DFT results

| crystal | space group | case | theory | remark | result |
|---|---|---|---|---|---|
| SrSn₂NiF₈ | P2/m | - | r2SCAN | doubtful: it includes the strain energy of another functional's geometry | formation energy -2.69 eV per atom |
| Sn₂Sb₂Te₃S₂ | Cm | - | MACE-MPA-0 (machine-learned potential) | - | formation energy -0.20 eV per atom |
| CdHgZn₂Te₄ | Pm | - | WC | - | calculated smallest direct gap 0.446 eV |
| Li9Zn2 | C2/m | - | r2SCAN+rVV10 | - | calculated band gap 0.00 eV |
| BaAl₂TiO₆ | R3̄ | ordering with R3̄ symmetry, 33% of pairs unlike | PBEsol | - | calculated band gap 0.50 eV |
| Rh₅Ge | C2/m | (001) plane strained biaxially by +1.5% | MACE-MPA-0 (machine-learned potential) | - | energy relative to the unstrained cell 8.134 meV/atom; mean in-plane stress, positive in tension 5.890 GPa |
| Sc3RuIr2Al3 | P-62m | -3.6% uniaxial strain along [0001], other dimensions held | BLYP | - | density of states within about 0.2 eV of the Fermi level 0.779 states/eV per atom |
| PbFe₂Cl₆ | P3̄1m | - | PBEsol+SOC | - | magnetic moment 0.89 μB per atom |